First-principles data

* HoIn<sub>3</sub>(110) slab in Pm-3m, #221, terminated by 2 In, with HoIn beneath and, on the other side, HoIn-terminated, with 2 In beneath: r2SCAN mean surface energy 0.92 J/m², mean tensile surface stress averaged over directions 1.3 N/m
* Mn<sub>2</sub>Al<sub>3</sub> in P4<sub>1</sub>32, #213: r2SCAN formation energy -0.2 eV per atom; vs experimental value: Mn2Al3 (phase not stated): formation enthalpy -15.3 kcal/mol (298 K)
* Mn<sub>2</sub>O(BO<sub>3</sub>) in P2<sub>1</sub>/c, #14, (11-1)-oriented surface, O-terminated, with OB beneath: r²SCAN+U surface energy 0.8 J/m²
* Mg<sub>2</sub>PtZn<sub>3</sub>(10-11) slab in R-3m, #166, terminated by half a plane of Mg, with Zn beneath: r2SCAN work function 4.1 eV
* AgInS2 in R-3m, N on S's site, in the growth that favours it most: r²SCAN with HSE06 band edges formation energy with Fermi level at valence band top (charge +1) 4.09 eV, formation energy with Fermi level at valence band top (charge 0) 4.02 eV, formation energy with Fermi level at valence band top (charge -1) 4.04 eV
* Ba3SrIrO6 in R-3c, (10-11) surface, ending in Ba over O, from the bulk band edges: HSE06 ionization energy 3.6 eV
* disilicon dinitride oxide in Cmc2<sub>1</sub>, #36, F-on-O substitution adjacent to an O vacancy: HSE06 binding energy (positive if they attract) (F_O(+1) + v_O(+2) → F_O–v_O(+3)) -0.90 eV, binding energy (positive if they attract) (F_O(+1) + v_O(0) → F_O–v_O(+1)) 0.02 eV, binding energy (positive if they attract) (F_O(-1) + v_O(0) → F_O–v_O(-1)) 0.11 eV, binding energy (positive if they attract) (F_O(-1) + v_O(-1) → F_O–v_O(-2)) -0.15 eV
* SrSnTeO6 in P312, (0001) surface, ending in half a plane of Sr over 3 O: r2SCAN outer atoms move out from slab middle (Sr) -0.48 Å
* rhombohedral Ba<sub>2</sub>BiSbO<sub>6</sub>, Sn-on-Bi substitution, at the allowed chemical potentials that minimize its formation energy: r²SCAN with HSE06 band edges formation energy with Fermi level at valence band top (charge +1) -1.14 eV, formation energy with Fermi level at valence band top (charge 0) 1.33 eV, formation energy with Fermi level at valence band top (charge -1) 3.33 eV
* huntite-type yttrium gallium borate(01-12) slab, O-terminated, with YBO (out of YGaB<sub>2</sub>O<sub>2</sub>) and O beneath, from the bulk band edges: HSE06 electron affinity 1.5 eV
* CoAlSi(010) slab in P2<sub>1</sub>/m, #11, CoAlSi-terminated, with CoAlSi beneath: r2SCAN outer atoms move out from slab middle (Co) -0.03 Å, outer atoms move out from slab middle (Al) 0.06 Å, outer atoms move out from slab middle (Si) 0.07 Å
* Sr<sub>4</sub>Ti<sub>4</sub>O<sub>11</sub>(011) slab in Amm2, #38, terminated by half a plane of O, with half a plane of O and Sr<sub>2</sub>Ti<sub>2</sub>O<sub>2</sub> beneath and, on the other side, terminated by half a plane of O, with half a plane of O, Sr<sub>2</sub>Ti<sub>2</sub>O<sub>2</sub>, O, 2 O and O beneath: r2SCAN mean surface energy 1.21 J/m², mean tensile surface stress averaged over directions 0.5 N/m